formula & space group & system & theory & result \\
\hline
Co2Pt5Pd3Si5 & R3m & - & DFT (PBEsol) & density of states within about 0.4 eV of the Fermi level 0.661 states/eV per atom; spin polarisation near the Fermi level -15.75 %; largest spin moment on one atom 0.929 μB \\
ZrMn6AlIn3Sn2 & P-6m2 & AFM stacking of FM (0001) layers & MS-PBEl & density of states within about 0.4 eV of the Fermi level 0.775 states/eV per atom; largest spin moment on one atom 2.717 μB \\
Mn4GaAl3 & Pmmm & spins alternating (100) planes & DFT (PBEsol) & density of states within about 0.4 eV of the Fermi level 0.587 states/eV per atom; largest spin moment on one atom 2.275 μB; energy relative to the ferromagnetic start 4.69 meV per Mn atom \\
anticotunnite Mg2Ge & - & +1.6% (001) biaxial strain & AM05 & density of states within about 0.4 eV of the Fermi level 0.222 states/eV per atom \\